First-principles data

- Sc6PtAu5 (space group Immm): r²SCAN minimum Sc–Pt interatomic distance 2.86 angstrom, minimum Sc–Au interatomic distance 2.89 angstrom
- ZrP2S6 (space group Fdd2): r2SCAN+rVV10 minimum P–S interatomic distance 2.02 angstrom, minimum Zr–S interatomic distance 2.57 angstrom
- Sc3PdIn3Ge2 (space group P-62m): r²SCAN minimum In–Ge interatomic distance 2.71 angstrom, minimum Pd–In interatomic distance 2.72 angstrom, minimum Sc–Pd interatomic distance 2.92 angstrom
- Y2MnNiGe4 (space group Amm2): r²SCAN minimum Ni–Ge interatomic distance 2.27 angstrom, minimum Mn–Ge interatomic distance 2.38 angstrom, minimum Y–Ge interatomic distance 3.07 angstrom
- Hg2SICl (space group C2/m): r2SCAN+rVV10 minimum Hg–S interatomic distance 2.35 angstrom, minimum Hg–Cl interatomic distance 2.37 angstrom, minimum Hg–I interatomic distance 2.77 angstrom
- BaSc(BO3)2 (space group R-3): r²SCAN minimum B–O interatomic distance 1.36 angstrom, minimum Sc–O interatomic distance 2.08 angstrom, minimum Ba–O interatomic distance 2.85 angstrom
- C14H14Cl2N4O4 (space group P21/c): r2SCAN+rVV10 minimum C–Cl interatomic distance 1.73 angstrom
- Ba3Cu4Si4 (space group C2/m): r²SCAN minimum Si–Si interatomic distance 2.38 angstrom, minimum Cu–Si interatomic distance 2.42 angstrom, minimum Ba–Cu interatomic distance 3.19 angstrom
- NiPtAl (space group I4mm): r²SCAN minimum Ni–Al interatomic distance 2.43 angstrom, minimum Pt–Al interatomic distance 2.58 angstrom
- NbCoRhZn (space group F-43m): r²SCAN minimum Co–Zn interatomic distance 2.63 angstrom, minimum Nb–Co interatomic distance 2.63 angstrom, minimum Nb–Rh interatomic distance 2.63 angstrom
- CrMn2Pt9 (space group P4/mmm): r²SCAN minimum Cr–Pt interatomic distance 2.74 angstrom, minimum Pt–Pt interatomic distance 2.74 angstrom, minimum Mn–Pt interatomic distance 2.76 angstrom
- CuMn3O8 (space group R-3m): r2SCAN+U minimum Mn–O interatomic distance 1.90 angstrom, minimum Cu–O interatomic distance 1.95 angstrom
- Li8TcO6 (space group R-3): r²SCAN minimum Li–O interatomic distance 1.87 angstrom, minimum Tc–O interatomic distance 2.05 angstrom
- SrLa2Ga2 (space group P4/mbm): r²SCAN minimum Ga–Ga interatomic distance 2.65 angstrom, minimum La–Ga interatomic distance 3.28 angstrom, minimum Sr–Ga interatomic distance 3.33 angstrom
- CsLiMnI4 (space group P21/m): r2SCAN+U+rVV10 minimum Mn–I interatomic distance 2.68 angstrom, minimum Li–I interatomic distance 2.76 angstrom, minimum Cs–I interatomic distance 3.78 angstrom
- DyCdInCl6 (space group P-31c): r2SCAN+rVV10 minimum Cd–Cl interatomic distance 2.63 angstrom, minimum Dy–Cl interatomic distance 2.64 angstrom, minimum In–Cl interatomic distance 3.13 angstrom
- C18H11F5 (space group P-1): r2SCAN+rVV10 minimum C–H interatomic distance 1.08 angstrom, minimum C–F interatomic distance 1.33 angstrom, minimum C–C interatomic distance 1.36 angstrom
- PdIrVO6 (space group P-31c): r²SCAN minimum V–O interatomic distance 1.88 angstrom, minimum Ir–O interatomic distance 1.98 angstrom, minimum Pd–O interatomic distance 2.03 angstrom
- Ba2Ca3Si4 (space group C2/m): r²SCAN minimum Si–Si interatomic distance 2.43 angstrom, minimum Ca–Si interatomic distance 3.01 angstrom, minimum Ba–Si interatomic distance 3.43 angstrom
- Ba6PdAg (space group R-3): r²SCAN minimum Ba–Pd interatomic distance 3.18 angstrom, minimum Ba–Ag interatomic distance 3.37 angstrom
- CoNiP (space group Pnma): r²SCAN minimum Ni–P interatomic distance 2.13 angstrom, minimum Co–P interatomic distance 2.23 angstrom
- Cr2FeB2 (space group P4/mbm): r²SCAN minimum B–B interatomic distance 1.78 angstrom, minimum Cr–B interatomic distance 2.18 angstrom, minimum Fe–B interatomic distance 2.21 angstrom
- FrAu3 (space group C2/m): r²SCAN minimum Au–Au interatomic distance 2.74 angstrom, minimum Fr–Au interatomic distance 3.41 angstrom
- Rb3ReF8 (space group P63mc): r²SCAN minimum Re–F interatomic distance 1.94 angstrom, minimum Rb–F interatomic distance 2.79 angstrom